Crystal, Space group, Method, Result
Co3Sb4O6F6, "R3, #146", r2SCAN+U shifted to the HSE06 gap, n_∞ 1.90; high-frequency dielectric constant 3.60; refractive index at a wavelength of 589 nm 1.95; long-wavelength refractive-index anisotropy 0.002; optical birefringence at 589 nm 0.002; Abbe coefficient 27
ordered Rb0.5K0.5InTe2, "I422, #97", r2SCAN+rVV10 shifted to the HSE06 gap, n_∞ 2.60; high-frequency dielectric constant 6.75; refractive index at a wavelength of 589 nm 2.92; long-wavelength refractive-index anisotropy 0.280; optical birefringence at 589 nm 0.356; threshold energy for direct absorption of 1 per micrometer 2.56 eV
Li3Ni2F7, "Cmc21, #36", r2SCAN+U shifted to the HSE06 gap, n_∞ 1.48; high-frequency dielectric constant 2.19; refractive index at a wavelength of 589 nm 1.49; long-wavelength refractive-index anisotropy 0.004; optical birefringence at 589 nm 0.004; Abbe coefficient 77
cubic cadmium peroxide, -, r2SCAN shifted to the HSE06 gap, n_∞ 1.90; high-frequency dielectric constant 3.60; refractive index at a wavelength of 589 nm 1.95; Abbe coefficient 22; threshold energy for direct absorption of 1 per micrometer 3.24 eV; calculated excess of the optical onset over the energy gap 0.08 eV
RaTe3, "P-421m, #113", r2SCAN+rVV10 shifted to the HSE06 gap, n_∞ 3.18; high-frequency dielectric constant 10.1; refractive index at a wavelength of 589 nm 4.14; long-wavelength refractive-index anisotropy 0.143; optical birefringence at 589 nm 0.565; threshold energy for direct absorption of 1 per micrometer 1.78 eV
copper magnesium tin selenide, "I-42m, #121", r2SCAN shifted to the HSE06 gap, n_∞ 2.93; high-frequency dielectric constant 8.59; refractive index at a wavelength of 589 nm 3.14; long-wavelength refractive-index anisotropy 0.169; optical birefringence at 589 nm 0.444; threshold energy for direct absorption of 1 per micrometer 0.97 eV
FrCuFeF6, P1, r2SCAN+U shifted to the HSE06 gap, n_∞ 1.55; high-frequency dielectric constant 2.40; refractive index at a wavelength of 589 nm 1.56; long-wavelength refractive-index anisotropy 0.050; optical birefringence at 589 nm 0.057; Abbe coefficient 45
Y5As2O10Cl, "C2/m, #12", r2SCAN shifted to the HSE06 gap, n_∞ 1.99; high-frequency dielectric constant 3.96; refractive index at a wavelength of 589 nm 2.03; long-wavelength refractive-index anisotropy 0.077; optical birefringence at 589 nm 0.084; Abbe coefficient 33